MACE-MPA-0 (machine-learned potential) gives LaSc2LuO6 (space group P3m1) (remark: without LO-TO splitting) an ω_max(Γ) of 649 cm^-1.
PBEsol predicts that BaRuIrGe2 (space group I-4m2) (remark: without LO-TO splitting) has an ω_max(Γ) of 272 cm^-1.
LDA predicts that Nowotny–Juza LiZnN (remark: without LO-TO splitting) has an ω_max(Γ) of 506 cm^-1.
r²SCAN gives BeSeO4 (space group I-4) (remark: without LO-TO splitting) an ω_max(Γ) of 899 cm^-1.
SevenNet-0 (machine-learned potential) predicts that Ni4Cu3 (space group R3) (at the lattice parameters of Pt4Cu3) (remark: without LO-TO splitting) has an ω_max(Γ) of 134 cm^-1.
PET-OMat-S (machine-learned potential) predicts that ordered Si0.5Sn0.5 (space group Cm) (remark: without LO-TO splitting) has an ω_max(Γ) of 437 cm^-1.
r²SCAN gives BeZnGe2As4 (space group I-4) (uniaxial strain ∥ [110]: +1%) (remark: without LO-TO splitting) an ω_max(Γ) of 502 cm^-1.
r²SCAN gives BaMoBiO6 (space group P312) (at the lattice parameters of BaMoSbO6) (remark: without LO-TO splitting) an ω_max(Γ) of 723 cm^-1.
SevenNet-l3i5 (machine-learned potential) predicts that Hf2Nb5 (space group R-3m) (remark: doubtful: it relaxed to a cell whose proportions differ from the given one's by over 8%; without LO-TO splitting) has an ω_max(Γ) of 206 cm^-1.
r²SCAN gives Ba2Cd2As2O (space group I4/mmm) (at the lattice parameters of Ba2Mg2As2O) (remark: without LO-TO splitting) an ω_max(Γ) of 455 cm^-1.
MACE-MPA-0 (machine-learned potential) gives Y2Se2Te (space group P-3m1) (remark: without LO-TO splitting) an ω_max(Γ) of 183 cm^-1.
r²SCAN predicts that Mg2KInS4 (space group I-42m) (remark: without LO-TO splitting) has an ω_max(Γ) of 333 cm^-1.
PET-OMAD-S (machine-learned potential) predicts that YCuTe2 (space group P3m1) (remark: without LO-TO splitting) has an ω_max(Γ) of 184 cm^-1.
r²SCAN gives ZrCu2Ni2Ga (space group Imm2) ((001) in-plane biaxial strain of +1%, no out-of-plane cell relaxation) (remark: without LO-TO splitting) an ω_max(Γ) of 352 cm^-1.
PBEsol predicts that SrCaAg2Au2Si4 (space group C222) (at the lattice parameters of SrCaAg2Cu2Si4) (remark: without LO-TO splitting) has an ω_max(Γ) of 487 cm^-1.
PBEsol gives IrB (space group P63/mmc) (remark: without LO-TO splitting) an ω_max(Γ) of 665 cm^-1.